DFT results

At the MS2 level, PbCl$_2$F (space group I4/mmm) (remark: doubtful: it includes the strain energy of another functional's geometry) shows a ΔH$_{mix}$ relative to PbF$_3$ (Fm$\bar{3}$m) and PbCl$_3$ (Fm$\bar{3}$m) of -11.95 meV/atom.
At the GGA-PBEsol level, Pb$_2$ClF$_5$ (space group I4mm) (remark: doubtful: the cell and its end members may not have kept one structure) shows a ΔH$_{mix}$ relative to PbF$_3$ (Fm$\bar{3}$m) and PbCl$_3$ (Fm$\bar{3}$m) of -1.455 meV/atom.